Computed values

| Crystal | System | Theory | Remark | Average Cd–ligand bond length [Å] | Effective coordination number of Cd | Average Hf–ligand bond length [Å] | Effective coordination number of Hf |
|---|---|---|---|---|---|---|---|
| CdHfO3 ilmenite | stress-free, space group R-3 | r²SCAN+rVV10 | not checked against measurements; the ilmenite-type cell's phonons weren't tested | 2.310 | 5.6 | 2.083 | 5.9 |